Calculated properties

Compound; Space group; System; Method; Remark; Result
B4 ZnO; -; oxygen vacancy defect next to zinc-site sodium, total magnetic moment 1 μB for q = 0 and 0 μB for q = -1; HISS; "one charge is never the lowest (negative U); such values missed their lab check"; "vertical photoionization energy (electron release from charge -1) 2.11 eV; vertical emission energy if radiative (hole capture at charge -1) 1.36 eV"
HfZrO4; Pc; hydrogen interstitial defect next to hafnium-site scandium, total magnetic moment 1 μB for q = -1 and 0 μB for q = -2; HISS; "one charge is never the lowest (negative U); such values missed their lab check"; vertical photoionization energy (electron release from charge -2) 5.34 eV